Simulation summary

HSE06 hybrid DFT gives MoWFe2As4 in Pm a computed band gap of 0.00 eV.

HSE06 hybrid DFT gives Cu2B2S3Se in Pc (uniaxial strain ε = -3% along [100]) a computed band gap of 2.41 eV.

HSE06 hybrid DFT gives MgS in R3m a computed band gap of 4.52 eV.

r2SCAN meta-GGA predicts that Pt4CoNi5 in P4/mmm has a computed band gap of 0.00 eV.

DFT (PBEsol) gives Sn2Ge5Se3Te4 in Cm (+2% biaxial strain parallel to (100)) (remark: doubtful: the gap is so narrow that the bands may be crossed or inverted) a computed band gap of 0.07 eV.

HISS predicts that Ga5B3N7Sb in P3m1 has a computed band gap of 0.00 eV.

DD-r2SCANH predicts that RbCdInCl6 in P312 has a computed band gap of 6.99 eV.

rev-vdW-DF2 gives MnFeSe2 in P-4m2 (uniaxial strain ε = +1.5% along [001]) a computed band gap of 0.00 eV.